First-principles data

crystal & symmetry & method & remark & result \\
\hline
Ba$_{4}$Sr$_{2}$Se$_{3}$Te$_{3}$ & P$\bar{1}$ & r²SCAN+rVV10 & - & directional harmonic mean hole mass ⟨1/m$_{h}$*⟩⁻¹ 0.473 mₑ; mixing energy relative to Ba$_{2}$SeTe and Sr$_{2}$SeTe in the R$\bar{3}$m structure 12.72 meV atom⁻¹ \\
Cs$_{2}$SnCl$_{3}$Br & I4mm & GAM & - & directional harmonic mean hole mass ⟨1/m$_{h}$*⟩⁻¹ 0.269 mₑ \\
TeAsI & P3m1 & r²SCAN+D3(BJ) & - & directional harmonic mean hole mass ⟨1/m$_{h}$*⟩⁻¹ 0.507 mₑ \\
rubidium indium scandium sulfide Rb$_{2}$InScS$_{4}$ & P$\bar{3}$m1 & DFT-r2SCAN & doubtful & directional harmonic mean hole mass ⟨1/m$_{h}$*⟩⁻¹ 0.627 mₑ \\
BeZn$_{3}$TeS$_{3}$ & R3m & GAM & - & directional harmonic mean hole mass ⟨1/m$_{h}$*⟩⁻¹ 0.449 mₑ; Hill-averaged shear modulus G$_{H}$ 33.67 GPa; modulus of elasticity (Hill average) 84.62 GPa; elastic modulus C$_{11}$ 107.2 GPa; elastic modulus C$_{12}$ 35.95 GPa \\
NaBiSSe & R3m & DFT-PBEsol & doubtful & directional harmonic mean hole mass ⟨1/m$_{h}$*⟩⁻¹ 0.720 mₑ \\
ordered Cd$_{0.5}$Mg$_{0.5}$S$_{0.25}$Te$_{0.25}$Se$_{0.5}$ & Amm2 & DFT-PBEsol & - & directional harmonic mean hole mass ⟨1/m$_{h}$*⟩⁻¹ 0.332 mₑ; Hill-averaged shear modulus G$_{H}$ 14.84 GPa; modulus of elasticity (Hill average) 40.30 GPa; maximum zone-centre vibrational frequency of the computational cell 311.6 cm^-1; mixing energy relative to Cd$_{2}$Mg$_{2}$SSe$_{3}$ and Cd$_{2}$Mg$_{2}$STe$_{3}$ in the Amm2 structure 13.28 meV atom⁻¹; ν$_{H}$ 0.358 \\
Pb2Zn2Se3Te & Cm & DFT-r2SCAN & - & directional harmonic mean hole mass ⟨1/m$_{h}$*⟩⁻¹ 0.916 mₑ \\
cesium bismuth sulfide CsBiS$_{2}$ & R$\bar{3}$m & WC & - & directional harmonic mean hole mass ⟨1/m$_{h}$*⟩⁻¹ 0.804 mₑ \\
gallium aluminum indium phosphide Ga$_{2}$AlIn$_{4}$P$_{7}$ & Imm2 & DFT-PBEsol & - & directional harmonic mean hole mass ⟨1/m$_{h}$*⟩⁻¹ 0.194 mₑ; Hill-averaged shear modulus G$_{H}$ 38.66 GPa; modulus of elasticity (Hill average) 98.72 GPa; maximum zone-centre vibrational frequency of the computational cell 427.4 cm^-1; mixing energy relative to Ga$_{2}$Al$_{5}$P$_{7}$ and Ga$_{2}$In$_{5}$P$_{7}$ in the Imm2 structure -1.605 meV atom⁻¹; ν$_{H}$ 0.277 \\
SrZrF$_{6}$ (strontium hexafluorozirconate) & Fm$\bar{3}$m & HLE17 & doubtful & directional harmonic mean hole mass ⟨1/m$_{h}$*⟩⁻¹ 7.909 mₑ \\
SbAsN$_{6}$ & R3 & r²SCAN-L & - & directional harmonic mean hole mass ⟨1/m$_{h}$*⟩⁻¹ 0.575 mₑ \\